{"compound": "hexagonal Al3Cu3Ni2", "space_group": "P-62m, hexagonal", "method": "HSE12s", "computed Eg [eV]": 0.00}
{"compound": "tetragonal Li2KCsTe2", "space_group": "P4mm, tetragonal", "method": "r²SCAN", "ω_max(Γ) of the simulation cell [cm^-1]": 332.0}
{"compound": "triclinic AuIn2ScO6", "space_group": "P-1, triclinic", "method": "SOGGA11", "CBM effective mass [m0]": 1.12}
{"compound": "rhombohedral GaIn3Sc3N7", "space_group": "R3m, rhombohedral", "method": "PBEsol", "CBM effective mass [m0]": 0.33}
{"compound": "tetragonal BeTe", "space_group": "P42/mnm, tetragonal", "method": "PBEsol", "median optical transition energy E_med [eV]": 5.101}
{"compound": "tetragonal InTi2ZrC", "space_group": "P4/mmm, tetragonal", "method": "r²SCAN", "near-Fermi-level density of states (DOS, window half-width ≈ 0.2 eV) [states/eV per atom]": 0.772, "polarization-averaged intraband plasma energy [eV]": 2.833, "Drude ħω_p (ab-plane component) [eV]": 2.627, "free-carrier plasma energy in the c direction [eV]": 3.206, "bulk resistivity × MFP, directional mean [10⁻¹⁶ Ω m²]": 16.28, "basal-plane resistivity scaling figure of merit (ρ0λ) [10⁻¹⁶ Ω m²]": 18.18}
{"compound": "hexagonal PbZnSSe", "space_group": "P-6m2, hexagonal", "method": "r2SCAN+rVV10", "harmonic mean of the directional hole effective masses [m0]": 0.232}
{"compound": "tetragonal Ni2NbSi3", "space_group": "P-4m2, tetragonal", "system": "at the lattice parameters of VNi2Si3", "method": "LDA", "computed Eg [eV]": 0.00}